First-principles data

formula  method  remark  ε∞  total static dielectric constant
a-As8Ge17Se60Si15  r2SCAN+rVV10  a learned potential made the glass  6.26  8.82